hybrid DFT (HSE06) gives tetragonal RaCo2P2 (I4/mmm) a magnitude of the largest Co magnetic moment within atomic spheres of 0.76 μB. DFT (r2SCAN) gives rhombohedral Fe2CuAl2 (R-3m) an elastic constant C11 of 280 GPa, an elastic constant C12 of 99.6 GPa, an elastic constant C13 of 64.1 GPa, an elastic constant C33 of 282 GPa, an elastic constant C44 of 60.5 GPa and an elastic constant C14 of -54.6 GPa. r2SCAN+U gives rhombohedral CsK2UF6 (R3) a conduction-band effective mass parallel to the ab plane of 0.63 mₑ and a conduction-band effective mass along c of 0.57 mₑ. r2SCAN+U gives inverse spinel NiCo2O4 (P4_122) a Ni 3d orbital occupancy per atom of 8.1, a DOS-weighted average of E − EF over occupied Ni 3d states of -3.48 eV, a Co 3d orbital occupancy per atom of 7.1, a DOS-weighted average of E − EF over occupied Co 3d states of -2.90 eV, an O 2p orbital occupancy per atom of 5.1 and a DOS-weighted average of E − EF over occupied O 2p states of -4.15 eV. DFT (r2SCAN) gives AgBi2F8 (C2/m) a formation energy from the elements of -2.2 eV atom⁻¹. DFT (r2SCAN) gives tetragonal Mg8ZnIn5 (I-4) a L* value of 94, an a* of 0.00, a yellowness (b*) of 0.00 and a chroma C* of 0.00. DFT (r2SCAN) predicts that orthorhombic Ce2AmN3 (Immm) has an Am 5f orbital occupancy per atom of 6.4, a DOS-weighted average of E − EF over occupied Am 5f states of -0.83 eV, a N 2p orbital occupancy per atom of 3.9 and a DOS-weighted average of E − EF over occupied N 2p states of -2.89 eV. DFT (r2SCAN) gives monoclinic AgAu6Al2 (C2/m) an unscreened free-electron (Drude) plasma energy of 6.25 eV, a minimum Drude plasma frequency over polarization directions of 5.73 eV, a plasmonic figure of merit −ε′/ε″ at 633 nm of 1.4, a fraction of incident sunlight absorbed by an opaque specimen of 22 %, a daylight transmission at 10 nm thickness of 27 % and a bandwidth of hyperbolic dispersion of 0.00 eV. DFT (r2SCAN) predicts that tetragonal BaCa2Mg2 (P4/mbm) has a reflectance dip wavelength of 420 nm and a reflectance at the dip of 46 %. r2SCAN+rVV10 predicts that TlPbCuBr4 (P21/m) has a calculated direct band gap with SOC of 1.35 eV. r2SCAN+SOC predicts that cubic TiTa2Nb (F-43m) has an orbital moment μL of Ti for spins parallel to the a axis of -0.065 μB and an orbital moment μL of Nb for spins parallel to the a axis of 0.009 μB. DFT (r2SCAN) predicts that hexagonal Y3NiPt2In3 (P-62m) has an unscreened free-electron (Drude) plasma energy of 3.95 eV, a minimum Drude plasma frequency over polarization directions of 3.10 eV, a fraction of incident sunlight absorbed by an opaque specimen of 44 %, a daylight transmission at 10 nm thickness of 23 % and an average imaginary part of the interband relative permittivity (800–2500 nm) of 25. DFT (r2SCAN) predicts that A-type Gd2O3 has a net spin moment of 0.0 Bohr magnetons per atom. DFT (r2SCAN) gives cubic Ta2Ni21B6 (Fm-3m) an incompressibility of 262 GPa. DFT (r2SCAN) gives tetragonal Sc3NbPt12 (P4/mmm) a bare plasma frequency ωpl of 3.29 eV, a square root of the mean-square Fermi velocity of 3.82 ×10⁵ m/s, an electrical resistivity times electron MFP of 20.3 ×10⁻¹⁶ Ω m², a minimum plasma energy ħω_p of 3.15 eV, a maximum plasma frequency of 3.36 eV and a figure of merit ρλ along the optimal transport axis of 19.0 ×10⁻¹⁶ Ω m². DFT (r2SCAN) gives monoclinic PtAsP (P2_1/c) an incompressibility of 163 GPa. hybrid DFT (HSE06) gives monoclinic Sr3Co2IrO9 (C2) a calculated VBM–CBM gap of 1.6 eV. DFT (r2SCAN) gives orthorhombic BaY5Zn6 (Cmmm) a real part of the dielectric function at 633 nm of -0.19 and an ε″(633 nm) of 18. DFT (r2SCAN) predicts that orthorhombic LiPd3Ga (Cmcm) has a ρλ figure of merit along the worst transport axis of 14.1 ×10⁻¹⁶ Ω m². DFT (r2SCAN) predicts that tetragonal Mn2AgAl3 (P4/mmm) has a formation energy from the elements of -0.2 eV atom⁻¹. DFT (r2SCAN) predicts that tetragonal MgRh5In4 (P4/mmm) has an elastic constant C11 of 234 GPa, an elastic constant C12 of 128 GPa, an elastic constant C13 of 121 GPa, an elastic constant C33 of 246 GPa, an elastic constant C44 of 88.2 GPa and an elastic constant C66 of 91.5 GPa. DFT (r2SCAN) predicts that trigonal Cs3CaNp2O9 (P-3m1) has a cell volume per atom of 17 Å3/atom. DFT (r2SCAN) gives tetragonal RhPtGa4 (P4/mmm) a Rh 4d partial density of states at the Fermi level per eV per Rh atom of 0.48, a Pt 5d partial density of states at the Fermi level per eV per Pt atom of 0.22, a Ga 4s partial density of states at the Fermi level per eV per Ga atom of 0.056 and a Ga 4p partial density of states at the Fermi level per eV per Ga atom of 0.32. r2SCAN+rVV10 gives monoclinic InPuSn2Br8 (P2/m) a cell volume per atom of 36 Å3/atom. DFT (r2SCAN) predicts that tetragonal ScNi2RhB (P4/mmm) has a Sc 3d partial density of states at the Fermi level per eV per Sc atom of 0.33, a Ni 3d partial density of states at the Fermi level per eV per Ni atom of 0.67, a Rh 4d partial density of states at the Fermi level per eV per Rh atom of 0.49 and a B 2p partial density of states at the Fermi level per eV per B atom of 0.50. DFT (r2SCAN) predicts that tetragonal GaOsO4 (I4_1md) has a density of states at the Fermi level of 0.031 per eV per atom. DFT (r2SCAN) predicts that tetragonal Fe2Ge3 (P-4c2) has an electron band mass of 0.78 mₑ. DFT (r2SCAN) gives orthorhombic Hf2Ga3 (Fdd2) an elastic constant C44 of 78.1 GPa, an elastic constant C55 of 77.5 GPa and an elastic constant C66 of 59.0 GPa. DFT (r2SCAN) predicts that tetragonal NiRh14Al (P4/mmm) has a magnetization of 0.16 T and a P(EF) of 4 %. r2SCAN+rVV10 gives Tl2Pb3ZrSe6 (C2/m) a formation energy from the elements of -0.8 eV atom⁻¹. DFT (r2SCAN) predicts that monoclinic Sr2SiF8 (C2/m) has a formation energy from the elements of -3.9 eV atom⁻¹. DFT (r2SCAN) gives orthorhombic Ca3Pd2Ag2 (Cmmm) an unscreened free-electron (Drude) plasma energy of 5.16 eV, a minimum Drude plasma frequency over polarization directions of 4.60 eV, a lowest plasmon energy of 8.93 eV, a plasmonic figure of merit −ε′/ε″ at 633 nm of 0.52, a fraction of incident sunlight absorbed by an opaque specimen of 38 % and a daylight transmission at 10 nm thickness of 44 %.